r2SCAN + Landauer transport run on Si impurity at the hcp Ru (20-21)[1-210] symmetric tilt GB, substitutional at Ru site, 1.39 solute atoms/nm² (remark: this method missed its lab check on pure metals' clean boundaries; may not be converged) finished: solute-induced increase in specific grain boundary resistance = 0.057 fΩ m², RA product = 0.524 fΩ m², average reflection probability R = 44.0 %, Landauer conductance per unit cross-sectional area = 0.8407 ×10¹⁵ S/m²
PBEsol + Landauer transport run on Al solute at the bcc Mo Σ13 (431)[-111] STGB, substitutional at Mo site, 3.95 solute atoms/nm² (remark: the same calculation in r2SCAN missed its lab check on pure metals' clean boundaries; may not be converged) finished: solute-induced increase in specific grain boundary resistance = 0.269 fΩ m², RA product = 1.04 fΩ m², average reflection probability R = 56.0 %, Landauer conductance per unit cross-sectional area = 0.5387 ×10¹⁵ S/m²
r2SCAN + Landauer transport run on Mg impurity in a Σ3 [1-10](112) symmetric tilt boundary of FCC Cu, substitutional at Cu site, 1.6 solute atoms/nm² (remark: this method missed its lab check on pure metals' clean boundaries; may not be converged) finished: solute-induced increase in specific grain boundary resistance = 0.030 fΩ m², RA product = 0.135 fΩ m², average reflection probability R = 13.2 %, Landauer conductance per unit cross-sectional area = 0.9768 ×10¹⁵ S/m²
LAK + Landauer transport run on CsCl-type RuAl Σ3 (111)[1-10] symmetric tilt boundary with Si replacing Ru, GB solute coverage = 3.24 atoms nm⁻² (remark: the same calculation in r2SCAN missed its lab check on pure metals' clean boundaries; may not be converged) finished: solute-induced increase in specific grain boundary resistance = 0.65 fΩ m², RA product = 2.17 fΩ m², average reflection probability R = 75.1 %, Landauer conductance per unit cross-sectional area = 0.3454 ×10¹⁵ S/m²
r2SCAN + Landauer transport run on Ti replacing Si at the (011) twin boundary of C54-type TiSi2, solute coverage 3.53 nm⁻², axes a < b < c (remark: this method missed its lab check on pure metals' clean boundaries; may not be converged) finished: solute-induced increase in specific grain boundary resistance = 0.886 fΩ m², RA product = 1.71 fΩ m², average reflection probability R = 51.2 %, Landauer conductance per unit cross-sectional area = 0.2986 ×10¹⁵ S/m²
r2SCAN + Landauer transport run on interstitial B at the (211) twin boundary in θ-CuAl2, GB solute coverage = 1.36 atoms nm⁻² (remark: this method missed its lab check on pure metals' clean boundaries; may include another fault beside the boundary; may not be converged) finished: solute-induced increase in specific grain boundary resistance = 0.071 fΩ m², RA product = 0.985 fΩ m², average reflection probability R = 48.4 %, Landauer conductance per unit cross-sectional area = 0.4911 ×10¹⁵ S/m²
LAK + Landauer transport run on C at the Σ11 (113)[1-10] STGB in fcc Rh, interstitial impurity, 1.19 impurity atoms per nm² (remark: the same calculation in r2SCAN missed its lab check on pure metals' clean boundaries; may not be converged) finished: solute-induced increase in specific grain boundary resistance = 0.016 fΩ m², RA product = 0.202 fΩ m², average reflection probability R = 32.4 %, Landauer conductance per unit cross-sectional area = 1.608 ×10¹⁵ S/m²
LAK + Landauer transport run on fcc Ir Σ5(001) twist GB with P solute, substitutional at Ir site, 2.71 solute atoms/nm² (remark: the same calculation in r2SCAN missed its lab check on pure metals' clean boundaries; the solute changed the boundary's structure; may not be converged) finished: solute-induced increase in specific grain boundary resistance = 0.231 fΩ m², RA product = 0.855 fΩ m², average reflection probability R = 63.0 %, Landauer conductance per unit cross-sectional area = 0.7371 ×10¹⁵ S/m²
r2SCAN + Landauer transport run on substitutional Al (Si site) at the (011) twin boundary of NiSi in the MnP structure, GB solute coverage = 3.01 atoms nm⁻² (remark: this method missed its lab check on pure metals' clean boundaries; the solute hardly binds there; the solute's site lies off the boundary plane; may not be converged) finished: solute-induced increase in specific grain boundary resistance = 0.5 fΩ m², RA product = 2.34 fΩ m², average reflection probability R = 56.8 %, Landauer conductance per unit cross-sectional area = 0.2429 ×10¹⁵ S/m²
PBEsol + Landauer transport run on CsCl-type NiAl Σ3 (112)[1-10] symmetric tilt boundary with Ta replacing Ni, GB solute coverage = 4.98 atoms nm⁻² (remark: the same calculation in r2SCAN missed its lab check on pure metals' clean boundaries; may not be converged) finished: solute-induced increase in specific grain boundary resistance = 0.922 fΩ m², RA product = 1.20 fΩ m², average reflection probability R = 55.8 %, Landauer conductance per unit cross-sectional area = 0.4642 ×10¹⁵ S/m²
PBEsol + Landauer transport run on C11b MoSi2 (112)[1-10] symmetric tilt GB with Cu on Si sites, GB solute coverage = 2.44 atoms nm⁻² (remark: the same calculation in r2SCAN missed its lab check on pure metals' clean boundaries; may not be converged; sensitive to the cell, as the crystal has few channels) finished: solute-induced increase in specific grain boundary resistance = 9.1 fΩ m², RA product = 22.8 fΩ m², average reflection probability R = 76.7 %, Landauer conductance per unit cross-sectional area = 0.03366 ×10¹⁵ S/m²